Simulation summary

1. FeAsTe [P21/c]: r²SCAN theoretical VBM–CBM gap 0.9 eV
2. Ti2Ni [Cmcm], (110) facet, 8.5 Å slab: OFR2 electronic DOS in a window of about ±0.2 eV centered on the Fermi energy 1.269 states/eV per atom